DFT results

With DFT (r2SCAN), we obtain for Ti2Sc2O7 (Fd-3m) an atomic volume of 10.8 Å³ per atom.
With revTPSS, we obtain for ScAlGe2O7 (C2) a me* of 0.41 m_e.
With LDA+U, we obtain for C14H6Mn2O6 (P-1) (P = 6 GPa) (remark: doubtful) a direction-averaged hole mass mh (harmonic mean) of 7.772 m_e.
With rSCAN, we obtain for Ga2W3Nb3 (R32) (+0.5% (11-20) biaxial strain) a density of states N(E) averaged over approximately EF ± 0.2 eV of 0.961 states/eV per atom.
With hybrid DFT (HSE06), we obtain for Ti2FePd9 (P4/mmm) (+3% shear strain between [001] and [100]) (remark: doubtful: the cell isn't fully relaxed) a magnetic moment per atom of 0.34 Bohr magnetons per atom.
Calculations on C3H5Sb3O8 (Cmc2_1) with rVV10 yield a softest optical mode frequency at q = 0 (negative if unstable) of -156.4 1/cm.
With DFT (PBEsol), we obtain for In2Ga4AlSb7 (R3m) a theoretical bandgap of 0.00 eV.
Calculations on Bi2SnO6 (P-31m) (P = 7.5 GPa) with MACE-MPA-0 (machine-learned potential) yield an atomic volume of 13.7 Å³ per atom.